Computed values

[GGA-PBEsol] ZrRuPtZn in Pmmm: electronic density of states near the Fermi level (within about 0.2 eV) = 0.176 states/eV per atom, ⟨v_F⟩ = 5.607 10⁵ m/s, Hill-averaged shear modulus G_H = 79.14 GPa, VRH Young's modulus = 210.0 GPa, unscreened plasma energy averaged over polarisation directions = 3.423 eV, bulk resistivity × MFP, directional mean = 28.51 10⁻¹⁶ Ω m²
[r²SCAN] InGa3Ge4O14 in R-3m: maximum zone-centre phonon frequency ω_max of the modelled cell = 912.8 cm⁻¹
[HSE] ZnSc2In in Cmcm (remark: without LO-TO splitting): highest optical phonon frequency at Γ = 266 cm⁻¹
[DD-RSH-CAM] Ag2Ga2S3Te in C2, -3% biaxial strain parallel to (001): theoretical band gap E_g = 2.41 eV